DFT results

In<sub>2</sub>ClBr (P4/mmm) / PET-MAD-S 1.6 (machine-learned potential) (remark: without LO-TO splitting) / maximum zone-center phonon frequency (no LO-TO splitting) 129 1/cm
SnSi7 (P-43m), -1% biaxial strain in the (001) plane / GFN1-xTB (tight binding) (remark: without LO-TO splitting) / maximum zone-center phonon frequency (no LO-TO splitting) 452 1/cm